Computed values

Calculations on a random solid solution of Y0.5La0.5ScO3 (Pnma) with HSE yield a band gap from the valence band maximum to the conduction band edge near k = (0.05, 0.04, 0.25) of 6.07 eV and an Eg to the CB edge at the BZ-boundary k-point (0.5, 0, 0.5) of 6.42 eV.
Calculations on a random solid solution of GeSe0.625S0.375 (Pnma) with HSE yield a band gap from the valence band maximum to the conduction band edge near k = (0, 0.36, 0) of 1.51 eV, a band gap from the valence band maximum to the conduction band edge near k = (0, 0.48, 0.09) of 1.56 eV and a band gap from the valence band maximum to the conduction band edge near k = (0, 0.38, 0.22) of 1.57 eV.
With HSE, we obtain for a random alloy of Zn0.25Mg0.75GeP2 (I-42d) a band gap from the valence band maximum to the conduction band edge near k = (0.14, 0, 1) of 2.12 eV and an Eg to the CB edge at the BZ-boundary k-point (0.5, 0.5, 0) of 2.32 eV.
With HSE, we obtain for a random solid solution of CuGa0.25Al0.75S2 (I-42d) an Eg to the CB edge at the BZ-boundary k-point (0, 0, 1) of 3.27 eV.
With HSE, we obtain for a random solid solution of Ag0.75Cu2.25AsS4 (Pmn21) a band gap from the valence band maximum to the conduction band edge near k = (0, 0, 0.34) of 1.16 eV, an Eg to the CB edge at the BZ-boundary k-point (0, 0, 0.5) of 1.23 eV and a band gap from the valence band maximum to the conduction band edge near k = (0, 0.5, 0.25) of 1.38 eV.
Calculations on a random alloy of GaP0.364As0.636 (F-43m) with HSE yield an energy separation between the VBM and the lowest conduction band at the L point of 1.98 eV, a band gap from the valence band maximum to the conduction band edge near k = (0.85, 0, 0) of 2.07 eV and a band gap from the valence band maximum to the conduction band edge near k = (0.35, 0.35, 0.35) of 2.17 eV.
With HSE, we obtain for a random solid solution of HfO0.148Se1.852 (P-3m1) (remark: The cell didn't keep the structure that is given, since its atoms moved up to 0.9 Å from their sites, so its values are those of a distorted form) an energy of the lowest conduction band at M above the valence-band top of 1.43 eV.
Calculations on a random solid solution of Zr0.1Hf0.9Se3 (P21/m) with HSE yield an Eg to the CB edge at the BZ-boundary k-point (0.5, 0, −0.5) of 1.01 eV and an Eg to the CB edge at the BZ-boundary k-point (0, 0, 0.5) of 1.34 eV.
With HSE, we obtain for a random alloy of Hf0.1Zr0.9O2 (Pbca) a band gap from the valence band maximum to the conduction band edge near k = (0.37, 0, 0) of 5.43 eV.
With HSE, we obtain for a random solid solution of Pb0.143Ge0.857Te (R3m) a band gap from the valence band maximum to the conduction band edge near k = (0.37, 0, 0.44) of 1.10 eV and an Eg to the CB edge at the BZ-boundary k-point (0, 0, 1.5) of 1.21 eV.
With HSE, we obtain for a random solid solution of RuGe0.25Si0.75 (P213) a band gap from the valence band maximum to the conduction band edge near k = (0.3, 0.22, 0) of 0.70 eV and a band gap from the valence band maximum to the conduction band edge near k = (0.33, 0.1, 0) of 0.72 eV.
Calculations on a random alloy of ZnSn0.5Ge0.5As2 (I-42d) with HSE yield an Eg to the CB edge at the BZ-boundary k-point (0.5, 0.5, 0) of 1.28 eV.